Computed values

| crystal | space group | system | theory | remark | result |
|---|---|---|---|---|---|
| ordered In0.125Al0.875N | Cm | Au interstitial, chemically ordered alloy, elemental reservoirs (Δμi = 0 for all species) | hybrid DFT (HSE06) | a lower state may be missing; not checked against measurements | formation energy for EF in the middle of the band gap 6.21 eV; preferred defect charge q with the electron chemical potential at mid-gap 1 e; formation energy (charge +1, Fermi level at VBM) 3.94 eV; formation energy (charge -1, Fermi level at VBM) 12.13 eV |
| ordered Hf0.5Zr0.5O2 | Cmmm | Pd at the Zr position | DFT (r2SCAN) | the spin is unsure | number of unpaired electrons in the 0 charge state 0.0; number of unpaired electrons in the -1 charge state 1; number of unpaired electrons in the -2 charge state 2; number of unpaired electrons in the -3 charge state 1; number of unpaired electrons in the -4 charge state 0.0; Pd local moment for q = -1 (PAW sphere) 0.64 Bohr magnetons |
| cleavage of adsorbed SiH3Cl to adsorbed SiH2Cl plus adsorbed H on Ru/Si-terminated CsCl-type RuSi(110) precovered to 2.1 tmm per nm² | - | 0.97 nm² cell, tmm: trimethylenemethane | harmonic transition-state theory on RPBE//rev-vdW-DF2 | - | log10(k_rev/s⁻¹) at 300 °C, per site at unit coverages 9.0; log10 γ (reaction probability per gas-phase collision with the surface, no blocking by the layer, 300 °C) 0.0 |
| second transition state in the aqueous cleavage of the Si-N bond of Si(NH2)(OH)2-N(SiH3)2 (a cluster model of silicon nitride) by F⁻ with NH4⁺ | - | 3 further explicit waters, etchant at 1 mol/L, its parts already together, associative path; at this point: Si-O forms and H transfer | B3LYP-D4/C-PCM | - | r(Si–N_leaving) 1.796 Å; magnitude of the imaginary frequency ν‡ 66 cm-1; r(Si–O, forming) 2.735 Å; entering group–reaction centre–leaving group angle 90 deg |